Computed values

r²SCAN+rVV10 run on Fm-3m NaCl(100) on I4/mcm SrS2(112), fit 3 finished: work of interfacial separation = 0.398 J/m², closest atomic contact across the interface = 2.86 Å, potential step due to the interface dipole = -0.430 eV
r²SCAN+rVV10 run on cubic AgBr(100)/cubic SrZrO3(100) interface, lattice match 4 finished: work of interfacial separation = 0.778 J/m², closest atomic contact across the interface = 2.16 Å, potential step due to the interface dipole = 2.17 eV
r²SCAN+rVV10 run on face-centered cubic Al(100)/antifluorite K2S(111) interface, lattice match 2 (remark: this method failed a lab check: work of separation) finished: work of interfacial separation = 0.264 J/m²
r²SCAN+rVV10 run on Fm-3m Ag(111) on Fm-3m CdF2(111), fit 2 (remark: this method failed a lab check: work of separation) finished: work of interfacial separation = 0.734 J/m²
r²SCAN+rVV10 run on body-centered cubic W(100)/hexagonal CaTa4O11(10-12) interface (remark: this method failed a lab check: work of separation) finished: work of interfacial separation = 2.58 J/m²
r²SCAN+rVV10 run on cubic ZrRu(111)/tetragonal WSi2(110) interface finished: work of interfacial separation = 4.90 J/m², closest atomic contact across the interface = 2.37 Å, work function of ZrRu minus that of WSi2 = -0.253 eV
r²SCAN+rVV10 run on Im-3m W(100) on Pnma IrGe(101), fit 4 finished: work of interfacial separation = 4.75 J/m², closest atomic contact across the interface = 2.49 Å, work function of W minus that of IrGe = -0.608 eV
r²SCAN+rVV10 run on body-centered cubic V(110)/cubic RuAl(110) interface, lattice match 2 finished: work of interfacial separation = 5.75 J/m², closest atomic contact across the interface = 2.46 Å, work function of V minus that of RuAl = 0.148 eV